First-principles data

Calculations on an N atom (bonded to 2 H, and to Ti of the surface) of intact adsorbed NH2 on (111) surface of TiN with a full NH overlayer where the next nitrogen layer would lie (adsorbed at an areal density of 1.08/nm²) with r2SCAN ΔSCF on r2SCAN+rVV10 geometries (remark: its lab check passed, but had no case like this; an idealized termination; at best metastable, as a reacted form is lower; a bond of the surface opens) yield a N 1s initial-state shift vs. the substrate line of -0.14 eV.